DFT results

With r²SCAN+rVV10, we obtain for Tl2TeI2Br4 (I4/m) a volume of 35 Å³ per atom.
With r2SCAN, we obtain for K6U5O15(AsO4)2 (P2_1/c) a volume of 17 Å³ per atom.
Calculations on Zr4RuPd (Cmmm) with r2SCAN yield a volume of 20 Å³ per atom.
Calculations on Ba2Cu2AlF11 (P3_2) with r²SCAN+U yield a volume of 14 Å³ per atom.
With r2SCAN, we obtain for Y2B5 (P2_1/c) a volume of 12 Å³ per atom.
Calculations on Hf2TiPdN (P4/mmm) with r2SCAN yield a volume of 16 Å³ per atom.
With r2SCAN, we obtain for MgZn3Sb3 (R-3) a volume of 24 Å³ per atom.
With r2SCAN, we obtain for Pd7Te (Fm-3m) a volume of 16 Å³ per atom.
With r²SCAN+U, we obtain for K2SrNpF8 (Pmmm) a volume of 17 Å³ per atom.
With r²SCAN+rVV10, we obtain for Mg(O2)F2 (C2/m) a volume of 13 Å³ per atom.
Calculations on La2AuAs2O (C2/m) with r2SCAN yield a volume of 22 Å³ per atom.
Calculations on Sc6Hf3Zr (P2_1/m) with r2SCAN yield a volume of 24 Å³ per atom.